DFT results

Within PBEsol ΔSCF on r2SCAN+rVV10 geometries, a C atom (bonded to 3 H and N; C-N 1.47 Å; one of 4 alike) of intact adsorbed Sn(NMe2)4 on bare C54-TiSi2(001) (coverage 0.64 per nm²) (remark: its lab check passed, but had no case like this; the thin slab distorts; the surface is metastable, as it has a lower form; partly dissociated, with a bond stretched by over 18%; at best metastable, as a reacted form is lower) is found to have an E_B(C 1s) (E_F = 0, calibrated to one experimental line) of 285.38 eV.
An O atom (bonded to 4 In at 2.05 to 2.28 Å) in amorphous In2O3 (defect-free quenched configuration #5) was studied in HSE06 on r2SCAN geometries (remark: such values missed their lab check; a learned potential made the glass), where its electric quadrupole coupling constant C_Q of the O-17 nucleus equals 2.80 MHz.
One impact of a neutral 50 eV Ar atom on pristine (100)-oriented Si0.5Ge0.5 surface with p(2×2)-ordered asymmetric dimers (incident at 30° from the normal, on a line that passes 1.60 Å from Ge 1.5 Å below the top and 0.75 Å from Ge 2.9 Å below the top, slab at 0 K) was studied in r2SCAN molecular dynamics (remark: one trajectory, not a mean), where its kinetic energy of the remaining atoms at the end of the simulation (517 fs) equals 4.02 eV, its final potential energy gain after 517 fs equals 7.60 eV and its heat carried away to the surrounding material via damping during the entire 517 fs simulation equals 22.86 eV.
The ligand transfer F* + BF2Cl → Cl* + BF3, which hands Cl to a top La atom (originally bonded to 9 F) on LaF3(0001) (1.33 nm² cell) was studied in ωB97M-V//r2SCAN+rVV10 (remark: not checked against measurements), where its adsorption energy E_ads prior to reaction, with negative values for exothermic adsorption equals -1.37 eV, its ΔE_rxn (separated reactants → separated products) equals -0.86 eV, its final-state energy before desorption, relative to the separated reactants equals -1.31 eV and its product desorption energy equals 0.45 eV.
Within r2SCAN, an O atom (bonded to 2 In and 1 Zn; 3.38 Å from the defect) at interstitial H (charge -1; as a hydroxyl; nearest metals Zn at 2.3 Å, Zn at 2.4 Å, In at 2.4 Å, Zn at 2.5 Å and Ga at 3.3 Å) in non-crystalline In–Ga–Zn oxide with [In]:[Ga]:[Zn] = 2:1:2 (remark: not checked against measurements; a learned potential made the glass; it may ionize in a larger cell; metals trap two of the electrons, and in HSE06 such forms are almost never as stable as charge +1; without the cell's charged background, about 0.2 eV higher per unit of positive charge; with the core hole its sign may differ) is found to have an initial-state O 1s core-level binding energy shift relative to the O average in the defect-free film of -0.44 eV and an initial-state oxygen 1s core-electron binding energy minus that of the same atom without the defect of 0.03 eV.
Within r2SCAN+rVV10//rev-vdW-DF2, the reaction CHOH* → CH* + OH* on Rh(100) (remark: the same calculation in rev-vdW-DF2 missed its lab check) is found to have an activation energy from the adsorbed reactant of 0.34 eV.
Al-substituted GaSb (F-43m, 3.12% Al occupancy on the Ga site, 5.5×10²⁰ cm⁻³) (neutral dopants in a periodic supercell, lattice constants fixed at the undoped r2SCAN+rVV10 values, without SOC) was studied in r2SCAN (remark: not checked against measurements), where its number of free carriers per dopant atom in the host bands equals 0.00.
a supported Sn_3 cluster on bare ZrN(100) (lowest-energy isomer identified, without surface reaction) was studied in PBEsol (remark: the same calculation in r2SCAN+rVV10 missed its lab check), where its −E_form per atom of the adsorbed cluster, relative to isolated adatoms (positive = stable) equals 0.00 eV and its energy to remove one atom from the cluster as an isolated adatom equals -0.03 eV.
Co on Ti's site in tetragonal SrTiO3 (I4/mcm) (charge +1, spin 1, about C1 symmetry, nucleus: Sr with 12 O at 2.66 to 2.87 Å, 3.33 Å from the atom with the most spin, mean of 3 alike) was studied in HSE06 (remark: a lower, rearranged state exists; some of the distortion may be the host's own), where its C_Q(⁸⁷Sr) equals 5.44 MHz, its asymmetry parameter of the electric-field-gradient (EFG) tensor equals 0.72, its ∫(ρ↑ − ρ↓) dV over the atom's Voronoi cell equals 0.002 electrons, its s-orbital spin population in the atom's PAW sphere equals 0.001 electrons, its site-projected net spin of p character (PAW sphere) equals 0.001 electrons and its d-orbital spin population in the atom's PAW sphere equals 0.001 electrons.
A S interstitial defect in Pt (Fm-3m) (p(S2) = 1 bar, compound formation neglected) was studied in RPBE on rescaled r2SCAN geometries (remark: not checked against measurements; run without spin, though r2SCAN would give the crystal moments; the small cell strains the interstitial, raising its energy), where its log10 of the equilibrium concentration of dissolved S in atoms per host atom at 100 °C equals -32.1, its log10 of the equilibrium concentration of dissolved S in atoms per host atom at 400 °C equals -20.0 and its log10 of the equilibrium concentration of dissolved S in atoms per host atom at 800 °C equals -14.4.
Within r2SCAN on r2SCAN+rVV10 geometries, a surface O atom (bonded to Mo of the adsorbate; accepting an H bond from O; 1.6 Å above the adsorbate-free surface's top heavy atom) beside reacted MoF6 (turned into F6MoO (with O from the slab, on Ga)) on (0001) face of GaN with three quarters of its outermost gallium atoms bound to OH and the remainder to H2O (surface coverage 0.95 nm⁻²) (remark: the slab has an unscreened polarization field; the surface is metastable, as it has a lower form; other products may be lower) is found to have a net Bader charge of the oxygen atom in the ground state of -0.74 e.
Within HISS, interstitial H near the interface of orthorhombic Hf0.5Zr0.5O2(100) on amorphous Al2O3 (6.5 Å into the orthorhombic Hf0.5Zr0.5O2 from interface 1, bonded to 1 O at charge +1, bonded to 1 Hf + 1 Zr at charge -1) (remark: one site in one model; shallow levels aren't counted; its depth differs with its charge) is found to have a lowest-energy charge state with the Fermi level at the valence-band maximum of orthorhombic Hf0.5Zr0.5O2 of 1 e and a stable charge state with the Fermi level at the CBM of orthorhombic Hf0.5Zr0.5O2 of -1 e.
Within PBEsol on r2SCAN+rVV10 geometries, Bi/Sc co-doped SrTiO3 perovskite (4 Bi replacing Sr and 4 Sc replacing Ti per 8 f.u.) (1 SQS, stress = 0, SG Cc, pseudocubic a ≤ b ≤ c) (remark: not checked against measurements) is found to have an average Born effective charge of Sr along the a axis of 2.56 e, a mean Born charge of strontium in the b direction of 2.75 e, a mean strontium Born dynamical charge along c of 2.75 e, an average Born effective charge of Bi along the a axis of 4.78 e, a mean Born charge of bismuth in the b direction of 4.24 e and a mean bismuth Born dynamical charge along c of 4.24 e.
the dimer-reconstructed Ge(100)-(2×1) surface, each dimer atom capped by one H, after uptake of 0.8 HCl nm⁻² (A = 1.28 nm² per surface cell) was studied in r2SCAN+rVV10 (remark: a rebuilt layer, which a real surface needn't reach; from a provisional projection), where its ⟨ICOHP⟩ of H–Ge bonds, added H bound to 1 Ge equals -5.95 eV and its average H–Ge ICOBI of added H atoms coordinated to 1 Ge equals 0.94.
Within HSE06 on r2SCAN geometries, an O atom (bonded to 1 In and 2 Ga at 1.82 to 2.16 Å) in amorphous In-Ga-O with In:Ga = 1:1 (defect-free quenched configuration #5) (remark: such values missed their lab check; a learned potential made the glass) is found to have an electric quadrupole coupling constant C_Q of the O-17 nucleus of 3.72 MHz.
Within r2SCAN, P_i in amorphous W2C (initially placed in the largest voids and relaxed, averaged over sites) (remark: a learned potential made the glass) is found to have a Bader charge of P at its equilibrium site of -0.87 e, a Bader volume of P at rest of 14.2 Å^3, a m_P at the local minimum of 0 μ_B and a d_NN of P at its relaxed site of 2.27 Å.
Within HISS, Mn on Si's site in 3C-SiC (F-43m) (net spin 4 μB at charge -1 and 5 μB at charge -2) (remark: such barriers missed their lab check, and real ones can be far lower) is found to have a height of the crossing point above the initial-state minimum in the configuration coordinate diagram, electron capture at q = -1 of 0.01 eV and a Marcus activation energy for electron capture by the defect in charge state -1 of 0.01 eV.
the polar Pca2₁ phase of Hf0.25Zr0.75O2 with 6.25 cat.% Si (cell relaxed to zero stress, single Zr23Hf7Si2O64 SQS, lowest-energy polarization inversion path found with no imposed uniformity, 32 f.u.) was studied in PBEsol (remark: not checked against measurements; a more distorted form of the stress-free polar phase is lower; the path passes a structure below both polar states), where its polarization switching barrier equals 4.5 meV per formula unit.
the reaction Si2H6* → SiH3SiH2* + H* on Si-terminated PtSi(011) (axes b < a < c) precovered with 4.4 PF3 per nm² (lateral cell area: 1.58 nm²) was studied in RPBE//rev-vdW-DF2 (remark: the layer has a lower arrangement that the search missed; the barrier may be too high, as the path starts above the reactants' lowest state; counts from the reactant's rearranged layer; the top may be too high, as its layer is in a higher form than the reactant's; the search may have missed a lower arrangement of the layer), where its E_TS − E(gas-phase reactant) equals 2.38 eV and its change in transition-state energy from the clean surface, with both energies relative to the gas equals 1.88 eV.
Within PBEsol on r2SCAN+rVV10 geometries, a shorted capacitor of wurtzite Ga0.67Sc0.33N (0001) between Ta(110) electrodes (8 cation planes thick, ordered alloy with zigzag chains of the rarer cation, bcc Ta strained to fit the film, single domain) (remark: the same calculation in HSE06 missed its lab check; the electrode is strained by up to 6.4%; an interface reacted; rough, as the potential in the film isn't linear) is found to have an electron barrier Φ_e at the interface with negative bound polarization charge of 1.03 eV, an E_C − E_F at the interface that the polarisation points towards of 0.92 eV, a hole Schottky barrier height with polarization pointing away from the interface of 1.96 eV and a Schottky barrier for holes Φ_Bp (P toward the contact) of 2.07 eV.
Within r2SCAN, an O atom (bonded to 3 In and 1 Zn; 2.83 Å from the defect) at interstitial H (charge -1; as H on metal; nearest metals In at 1.9 Å, In at 2.0 Å, Zn at 2.5 Å, Zn at 2.8 Å and In at 3.0 Å) in amorphous In-Zn-O with In:Zn = 2:1 (remark: such values missed their lab check; a learned potential made the glass; usually not the lowest form at this charge) is found to have an electric quadrupole coupling constant C_Q of the O-17 nucleus of -1.11 MHz and an EFG tensor asymmetry of 0.84.
Within r2SCAN, B on Be's site next to F on O's site in wurtzite BeO (P63mc) (charge -1, C1 symmetry, atom: the defect's F, with 3 Be as neighbours) is found to have a largest eigenvalue of the on-site force-constant matrix (all other atoms held fixed) of 17.6 eV/Å², an on-site IFC (intermediate axis, other atoms fixed) of 14.5 eV/Å² and an on-site force constant along the softest direction (all other atoms fixed) of 8.07 eV/Å².
Within ωB97X-D3(BJ), the first-order saddle point of the gas-phase silylation reaction Hf(N(CH3)2)4 + SiHCl3 -> Hf(N(CH3)2)3(SiCl3) + HN(CH3)2 (singlet reaction channel) is found to have an imaginary frequency ν‡ (absolute value) of 1427 1/cm and a q_Hirshfeld (first reactant fragment) of 0.33 e.
AlH3(N(CH3)3) adsorbed on Al/Ni-terminated NiAl(110) precovered with 3.0 (EtCp) per nm² (1.64 nm² cell) was studied in RPBE//rev-vdW-DF2 (remark: the same calculation in rev-vdW-DF2 missed its lab check on clean surfaces), where its binding energy to the surface (negative if bound) equals -0.05 eV.